## ZrO2 (P42/nmc)
HSE06 results
computed largest Eg near the Fermi energy: 5.726 eV
computed occupied-unoccupied gap: 5.726 eV
lab value: band gap 5.8 eV (tetragonal)

## La2CdZnAs2O2 (P-4m2)
r²SCAN+rVV10 results
computed largest Eg near the Fermi energy: 1.202 eV
computed occupied-unoccupied gap: 1.202 eV

## zinc monoselenide (Cm), Mg_{Zn} defect (site 3 of 6), 1 in 18
DD-RSH-CAM results
computed largest Eg near the Fermi energy: 2.913 eV
computed occupied-unoccupied gap: 2.913 eV
lab value: ZnSe (F-43m): band gap 2.7 eV (p-type)

## Ge7S3Se4 (Cm), neutral V_{Ge} defect (site 5 of 7), 42-atom cell
r2SCAN results
computed largest Eg near the Fermi energy: 0.393 eV
computed occupied-unoccupied gap: 0.000 eV

## Ti3GeO8 (P2), S_{O} defect (site 4 of 4), 1 in 32
HLE16 results
computed largest Eg near the Fermi energy: 1.580 eV
computed occupied-unoccupied gap: 1.580 eV

## LaOH (R-3m)
HSE06 results
computed largest Eg near the Fermi energy: 4.139 eV
computed occupied-unoccupied gap: 4.139 eV

## SrBi2Al2O7 (R32)
LAK results
computed largest Eg near the Fermi energy: 3.907 eV
computed occupied-unoccupied gap: 3.907 eV

## LiFeW2O8 (C2/c), neutral O vacancy (site 3 of 4), 48-atom cell
PBE0-1/3 results
remark: not the ground state; doubtful
computed largest Eg near the Fermi energy: 2.388 eV